First-principles data

[r²SCAN+U] Ni2FeSbO6 in R3: theoretical energy band gap = 2.52 eV
[hybrid DFT (HSE06)] pyrite-type GeO₂: Young's modulus calculated with HSE06 = 436 GPa, elastic shear modulus μ at the HSE06 level = 174 GPa, bulk modulus = 291 GPa [experiment: GeO2 (amorphous): Young's modulus = 43 GPa, bulk modulus = 23 GPa; GeO2 (amorphous, vitreous): shear modulus = 18.9 GPa (77 K)]